r2SCAN+SOC gives ordered Be2Hf0.25Ti0.75 (space group No. 69) a formation enthalpy of -0.2 eV atom⁻¹.
DFT (PBEsol) predicts that Al3 As2 In3 P4 (space group No. 156) has a formation enthalpy of -0.3 eV atom⁻¹.
SevenNet-l3i5 (machine-learned potential) predicts that Ni4 Sc1 Zn1 (space group No. 216) has a formation enthalpy of -0.4 eV atom⁻¹.
DFT (PBEsol) gives ordered Ga0.625Al0.375P0.625As0.375 (space group No. 6) a formation enthalpy of -0.2 eV atom⁻¹.
SCAN gives C1 O8 Rb3 Ta1 (space group No. 8) (remark: doubtful: it includes the strain energy of another functional's geometry) a formation enthalpy of -1.9 eV atom⁻¹.
DFT (r2SCAN) predicts that Ge2 Sm1 Zn2 (space group No. 139) has a formation enthalpy of -0.5 eV atom⁻¹.
DFT (LDA) predicts that InGaV2O8 (space group P-1) (remark: doubtful: it includes the strain energy of another functional's geometry) has a formation enthalpy of -2.4 eV atom⁻¹.
DFT (r2SCAN) predicts that Ag1 Ba1 Bi2 Cu1 (space group No. 129) has a formation enthalpy of -0.4 eV atom⁻¹.